crystal & symmetry & case & method & result \\
\hline
CaYO$_{4}$ (010) surface & Cm & 7.5 Å slab & PBEsol & electron affinity (EA) 5.01 eV \\
Ca$_{4}$Sn$_{2}$N (001) surface & I4$_{1}$/amd & 7.2 Å slab & HSEsol & workfunction 3.39 eV \\